First-principles data

formula & case & theory & remark & result \\
\hline
F_ad on CoAl(110) (mixed Al/Co termination) & fluorine overlayer of 4.4 atoms/nm² (3 per cell), most loosely bound atom at its most stable binding site, others left adsorbed & rev-vdW-DF2 & - & vertical position of F above the clean surface's outermost atoms 1.29 angstrom; minimum F–Al interatomic distance 1.98 angstrom; minimum F–Co interatomic distance 2.11 angstrom; d(F–F) to the nearest other atom of the adlayer 2.84 angstrom; Bader charge of the fluorine atom -0.88 e \\
F_ad on TiSi(210) (mixed Si/Ti termination) & axes b < c < a, the most weakly bound atom of an adsorbed layer of 10.3 F atoms/nm² (10 per cell), with the others left on the surface, most stable site & rev-vdW-DF2 & metastable, as a structure with a displaced host atom lies lower & vertical position of F above the clean surface's outermost atoms 0.96 angstrom; minimum F–Ti interatomic distance 2.02 angstrom; d(F–F) to the nearest other atom of the adlayer 2.52 angstrom; Bader charge of the fluorine atom -0.71 e \\
interstitial F atom beneath the Rh(110) surface & 1.6 F atoms/nm², lowest-energy site within 2.15 Å below the surface & rev-vdW-DF2 & a host atom moved far off its site & vertical position of F above the clean surface's outermost atoms -1.84 angstrom; minimum F–Rh interatomic distance 1.98 angstrom; Bader charge of the fluorine atom -0.64 e \\
atomic F on the Mo(100) surface & the most weakly bound atom of an adsorbed layer of 10.1 F atoms/nm² (8 per cell), with the others left on the surface, most stable site & rev-vdW-DF2 & - & vertical position of F above the clean surface's outermost atoms 1.50 angstrom; minimum F–Mo interatomic distance 2.13 angstrom; d(F–F) to the nearest other atom of the adlayer 3.15 angstrom; Bader charge of the fluorine atom -0.67 e \\
transition state of fluorine in-diffusion at the silicon-terminated ZrSi$_{2}$(021) surface & axes c < a < b, the most weakly bound atom of an adsorbed layer of 4.9 F atoms/nm² (3 per cell), with the others left on the surface, between its most stable site up to 2.58 Å deep and that 2.58 to 5.16 Å deep & rev-vdW-DF2 & the saddle leads to a state with another adatom moved & vertical position of F above the clean surface's outermost atoms -3.26 angstrom; minimum F–Si interatomic distance 1.74 angstrom; minimum F–Zr interatomic distance 2.19 angstrom; d(F–F) to the nearest other atom of the adlayer 4.22 angstrom; Bader charge of the fluorine atom -0.95 e \\
Si-terminated tetragonal WSi$_{2}$(112) with subsurface interstitial F & weakest-bound F at 9.7 atoms/nm² (8/cell), most stable site at 2.15–4.3 Å depth, others still adsorbed & rev-vdW-DF2 & metastable, as a structure with a displaced host atom lies lower & vertical position of F above the clean surface's outermost atoms -3.31 angstrom; minimum F–Si interatomic distance 1.65 angstrom; minimum F–W interatomic distance 2.05 angstrom; d(F–F) to the nearest other atom of the adlayer 4.98 angstrom; Bader charge of the fluorine atom -0.96 e \\